DFT results

- gaseous PtF⁻, singlet, anion of: platinum monofluoride: PBE0-D3(BJ)//ωB97X-D3(BJ) singlet–triplet splitting ΔE_ST (triplet minus singlet, no ZPE) 0.28 eV
- gaseous Zn(NHtBu)⁺, singlet, cation of: (tert-butylamido)zinc: r2SCAN-D4//ωB97X-D3(BJ) (remark: the ion is at best metastable) singlet–triplet splitting ΔE_ST (triplet minus singlet, no ZPE) 0.13 eV
- gaseous HfMeCl, name: chloro(methyl)hafnium: ωB97M-V//ωB97X-D3(BJ) singlet–triplet splitting ΔE_ST (triplet minus singlet, no ZPE) 0.53 eV
- gaseous Nb(OH)4⁻, singlet, anion of: tetrahydroxoniobium: r2SCAN-D4//ωB97X-D3(BJ) singlet–triplet splitting ΔE_ST (triplet minus singlet, no ZPE) 0.13 eV
- gaseous Co(SiCl3)(CO)3, name: tricarbonyl(trichlorosilyl)cobalt: PBE0-D3(BJ)//ωB97X-D3(BJ) singlet–triplet splitting ΔE_ST (triplet minus singlet, no ZPE) 0.27 eV
- gaseous IrOCl2⁺, singlet, cation of: dichlorooxoiridium: r2SCAN-D4//ωB97X-D3(BJ) singlet–triplet splitting ΔE_ST (triplet minus singlet, no ZPE) 0.08 eV
- gaseous Zr(MeCp)Me(OMe)⁻, singlet, anion of: methoxo(methyl)(methylcyclopentadienyl)zirconium: PBE0-D3(BJ)//ωB97X-D3(BJ) singlet–triplet splitting ΔE_ST (triplet minus singlet, no ZPE) 0.02 eV
- gaseous SbFCl⁻, singlet, anion of: chlorofluoroantimony: B2GP-PLYP-D3(BJ)//ωB97X-D3(BJ) (remark: a ground state's spin is unsure) singlet–triplet splitting ΔE_ST (triplet minus singlet, no ZPE) 0.06 eV
- gaseous ZrCl2(NH2)⁻, singlet, anion of: amidodichlorozirconium: ωB97M-V//ωB97X-D3(BJ) singlet–triplet splitting ΔE_ST (triplet minus singlet, no ZPE) 0.29 eV
- gaseous P(NMe2), name: (dimethylamido)phosphorus: B2GP-PLYP-D3(BJ)//ωB97X-D3(BJ) singlet–triplet splitting ΔE_ST (triplet minus singlet, no ZPE) 0.07 eV
- gaseous RuO2(OH)⁺, singlet, cation of: hydroxodioxoruthenium: B2GP-PLYP-D3(BJ)//ωB97X-D3(BJ) singlet–triplet splitting ΔE_ST (triplet minus singlet, no ZPE) 1.53 eV
- gaseous PFCl⁻, singlet, anion of: chlorofluorophosphorus: B2GP-PLYP-D3(BJ)//ωB97X-D3(BJ) singlet–triplet splitting ΔE_ST (triplet minus singlet, no ZPE) 0.31 eV
- gaseous Fe(CO)2(NO)⁻, singlet, anion of: dicarbonyl(nitrosyl)iron: B2GP-PLYP-D3(BJ)//ωB97X-D3(BJ) (remark: the triplet is spin-contaminated, so the true gap may differ much; a ground state's spin is unsure) singlet–triplet splitting ΔE_ST (triplet minus singlet, no ZPE) 0.85 eV
- gaseous MoO2(NEt2)⁻, singlet, anion of: (diethylamido)dioxomolybdenum: r2SCAN-D4//ωB97X-D3(BJ) singlet–triplet splitting ΔE_ST (triplet minus singlet, no ZPE) 0.30 eV
- gaseous PtCp(OH), name: (cyclopentadienyl)(hydroxo)platinum: r2SCAN-D4//ωB97X-D3(BJ) singlet–triplet splitting ΔE_ST (triplet minus singlet, no ZPE) 0.41 eV
- gaseous Mo(EtCp)(CO)(NO), name: carbonyl(ethylcyclopentadienyl)(nitrosyl)molybdenum: PBE0-D3(BJ)//ωB97X-D3(BJ) singlet–triplet splitting ΔE_ST (triplet minus singlet, no ZPE) 0.22 eV
- gaseous Zr(MeCp)2Me⁻, singlet, anion of: methylbis(methylcyclopentadienyl)zirconium: PBE0-D3(BJ)//ωB97X-D3(BJ) (remark: a ground state's spin is unsure) singlet–triplet splitting ΔE_ST (triplet minus singlet, no ZPE) 0.00 eV
- gaseous AsO2⁺, singlet, cation of: arsenic dioxide: r2SCAN-D4//ωB97X-D3(BJ) singlet–triplet splitting ΔE_ST (triplet minus singlet, no ZPE) 0.29 eV
- gaseous HCS⁻, singlet, anion of: thioformyl radical: B2GP-PLYP-D3(BJ)//ωB97X-D3(BJ) singlet–triplet splitting ΔE_ST (triplet minus singlet, no ZPE) 0.39 eV
- gaseous Rh(hfac)(CO), name: carbonyl(hexafluoroacetylacetonato)rhodium: ωB97M-V//ωB97X-D3(BJ) singlet–triplet splitting ΔE_ST (triplet minus singlet, no ZPE) 0.36 eV
- gaseous Ru(CO)(PF3), name: carbonyl(trifluorophosphine)ruthenium: PBE0-D3(BJ)//ωB97X-D3(BJ) (remark: a ground state's spin is unsure) singlet–triplet splitting ΔE_ST (triplet minus singlet, no ZPE) 0.11 eV
- gaseous RuF2(CO)2, name: dicarbonyldifluororuthenium: B2GP-PLYP-D3(BJ)//ωB97X-D3(BJ) (remark: a ground state's spin is unsure) singlet–triplet splitting ΔE_ST (triplet minus singlet, no ZPE) 0.51 eV
- gaseous WI5⁺, singlet, cation of: tungsten pentaiodide: r2SCAN-D4//ωB97X-D3(BJ) (remark: a ground state's spin is unsure; the ion may have a lower form) singlet–triplet splitting ΔE_ST (triplet minus singlet, no ZPE) 0.29 eV
- gaseous ScH2⁺, singlet, cation of: scandium dihydride: PBE0-D3(BJ)//ωB97X-D3(BJ) (remark: a ground state's spin is unsure) singlet–triplet splitting ΔE_ST (triplet minus singlet, no ZPE) -0.02 eV